Calculated properties

According to r²SCAN, Hf2TiAlB4 (P63/mmc) has a crystallographic density Dx of 8.35 g/cm^3, an atomisation energy per atom of 6.61 eV/atom and a DOS at the Fermi level of 0.271 per eV per atom.
At the r²SCAN level, PuBN2 (R-3c) shows a crystallographic density Dx of 9.85 g/cm^3 and an atomisation energy per atom of 6.17 eV/atom.
At the r²SCAN level, tetragonal Pd₅SnP (P4/mmm) shows a crystallographic density Dx of 10.37 g/cm^3, an energy above the convex hull of competing phases of -34 meV per atom, an atomisation energy per atom of 4.43 eV/atom and a DOS at the Fermi level of 0.44 per eV per atom.
According to r²SCAN, rhombohedral Ni₂Sb (R3̄m) has a crystallographic density Dx of 9.02 g/cm^3 and a DOS at the Fermi level of 0.582 per eV per atom.
At the r²SCAN level, triclinic PdSc₁₅O₁₆(SeO₃)₈ (P1) shows a crystallographic density Dx of 3.97 g/cm^3, an energy above the convex hull of competing phases of 14 meV per atom and an atomisation energy per atom of 5.71 eV/atom.
According to r²SCAN, monoclinic InV₃O₈ (P2₁/m) has a crystallographic density Dx of 4.04 g/cm^3, an energy above the convex hull of competing phases of 156 meV per atom and an atomisation energy per atom of 5.56 eV/atom.
According to r²SCAN+rVV10, Ni2Se3 (Pbcn) has a crystallographic density Dx of 7.06 g/cm^3, an energy above the convex hull of competing phases of 63 meV per atom, an atomisation energy per atom of 3.89 eV/atom and a DOS at the Fermi level of 0.49 per eV per atom.
At the r²SCAN level, TaNbIr (Cmm2) shows a crystallographic density Dx of 15.51 g/cm^3, an energy above the convex hull of competing phases of -18 meV per atom, an atomisation energy per atom of 7.75 eV/atom and a DOS at the Fermi level of 0.67 per eV per atom.
At the r²SCAN level, monoclinic MoSb₂S (P2₁/m) shows a crystallographic density Dx of 6.27 g/cm^3, an energy above the convex hull of competing phases of 71 meV per atom, an atomisation energy per atom of 3.75 eV/atom and a DOS at the Fermi level of 0.23 per eV per atom.
At the r²SCAN level, monoclinic MnFe₃Al (P2₁/c) shows a crystallographic density Dx of 6.58 g/cm^3, an energy above the convex hull of competing phases of 66 meV per atom, an atomisation energy per atom of 4.25 eV/atom and a DOS at the Fermi level of 0.56 per eV per atom.
At the r²SCAN level, trigonal Hf₂Sn₂N (P3̄m1) shows a crystallographic density Dx of 10.01 g/cm^3, an energy above the convex hull of competing phases of 169 meV per atom, an atomisation energy per atom of 5.59 eV/atom and a DOS at the Fermi level of 0.33 per eV per atom.
At the r²SCAN level, trigonal OsC₃O₃Cl₂ (P3₁) shows a crystallographic density Dx of 2.69 g/cm^3 and an atomisation energy per atom of 5.54 eV/atom.
According to r²SCAN, orthorhombic BaZrOs₃PtAl₃ (Pmmn) has a crystallographic density Dx of 10.50 g/cm^3, an energy above the convex hull of competing phases of 73 meV per atom, an atomisation energy per atom of 5.98 eV/atom and a DOS at the Fermi level of 0.60 per eV per atom.
According to r²SCAN, tetragonal Y₂CoOs₃Si₄ (P4mm) has a crystallographic density Dx of 9.47 g/cm^3, an energy above the convex hull of competing phases of 127 meV per atom, an atomisation energy per atom of 6.25 eV/atom and a DOS at the Fermi level of 0.74 per eV per atom.
According to r²SCAN, trigonal Ti₂CS₂ (P3̄m1) has a crystallographic density Dx of 3.63 g/cm^3, an energy above the convex hull of competing phases of 182 meV per atom, an atomisation energy per atom of 5.79 eV/atom and a DOS at the Fermi level of 0.23 per eV per atom.
According to r²SCAN, tetragonal Ta₂MoPb (P4/nmm) has a crystallographic density Dx of 13.39 g/cm^3, an energy above the convex hull of competing phases of 168 meV per atom, an atomisation energy per atom of 6.04 eV/atom and a DOS at the Fermi level of 0.80 per eV per atom.